P63mc 4H-SiC with 1.56% substitution of C by Tl (7.6×10²⁰ cm⁻³), periodic array of neutral dopants, site beside 4 Si (hexagonal), at the undoped r2SCAN lattice, site symmetry 3m, no spin-orbit coupling by r2SCAN (remark: not checked against measurements; another form is close in energy, and other methods may prefer it) => Tl-projected weight of the conduction-band edge 2.8 %, conduction band edge spin splitting (minority minus majority) 0.011 eV